crystal & space group & system & method & result & experiment \\
\hline
orthorhombic Bi$_2$WO$_6$ (bismuth tungsten oxide) & Aea2, no. 41 & - & HSE06 & calculated bandgap 3.09 eV & - \\
tetragonal Ba$_3$Tl$_2$ & I4/mmm, no. 139 & - & rev-vdW-DF2 & mean atomic volume 42.2 Å^3/atom & - \\
NaCrO(AsO4) & C2/c & - & r2SCAN & net spin moment 0.25 μ_B/atom & - \\
foordite (tin niobate) & - & - & HSE06 & calculated bandgap 2.49 eV & optical gap 2.3 eV (powder, diffuse reflectance) \\
Cs3CdTe3 & C2/m & - & PBEsol & calculated E$_g$ (direct) 0.98 eV & - \\
triclinic Sr$_2$FeIrO$_6$ & P-1, no. 2 & - & r2SCAN & decomposition energy per O$_2$ released 3.21 eV per molecule; weight fraction released as O$_2$ in the first step 6.2 % & - \\
Mn2Pd7Sn3 & P-3m1 & (01-12) surface & r2SCAN & γ$_{surf}$ 1.28 J m⁻² & - \\
Cu3Au4 & I4/mmm & neutral Cu vacancy, Cu-rich & r2SCAN & formation enthalpy 0.53 eV & - \\
realgar (arsenic monosulfide) & P2$_1$/c, no. 14 & F$_{i}$ defect & r²SCAN+rVV10, against HSE06's band edges & donor ionisation energy (E$_C$ − E$_D$) 1.40 eV; acceptor charge transition level referenced to the VBM 0.89 eV; deepest defect transition level, from the nearer of the VBM and CBM 0.89 eV & - \\
BaZn2O3 & Immm & - & r²SCAN+rVV10 & electron band mass 0.34 m_e & - \\
monoclinic Ba$_8$Nb$_{15}$AsO$_{48}$ & Cm, no. 8 & - & r²SCANh & mean atomic volume 13.7 Å^3/atom & - \\
orthorhombic Ti$_3$CrAl$_2$ & Cmmm, no. 65 & - & r2SCAN & ΔH$_f$ -0.29 eV per atom & - \\
rhombohedral La$_2$NiCoO$_6$ & R-3, no. 148 & - & HSE06 & net spin moment 0.30 μ_B/atom & - \\
orthorhombic Co$_3$Pt$_2$Ga$_8$ & Cmmm, no. 65 & - & PBEsol & bulk modulus B 151 GPa & - \\
orthorhombic ZrGe$_2$ (zirconium digermanide) & Fddd, no. 70 & - & r2SCAN & average energy of a set of vacancies 2.13 eV & - \\
YCu3AgBe & R3m & - & r2SCAN & ΔH$_f$ -0.20 eV per atom & - \\